1. Ga$_{7}$N$_{2}$P$_{2}$As$_{3}$ (space group R3m), +1.5% (0001) biaxial strain: r2SCAN energy difference ΔE with respect to the unstrained lattice 4.943 meV atom⁻¹, average in-plane stress (tensile positive) 2.749 GPa
2. Ta$_{5}$Mo$_{2}$ intermetallic (space group R$\bar{3}$m): HSE06 formation energy -0.1 eV/atom